Computed values

Calculations on Si: the Si(001) surface with 3 O and 2 Si added, structure 69e441 with DFT (r2SCAN) yield a net change in energy since the start of -0.32 eV.